{"formula": "intermetallic HfZr₃Au₆In₆", "sg": "I-42m", "case": "Sn_In center (next to 4 Au, 2 Hf, 4 In and 2 Zr), with 16.7% tin", "xc": "r2SCAN", "density of states N(E) averaged over approximately E_F ± 0.4 eV [states/eV per atom]": 0.526}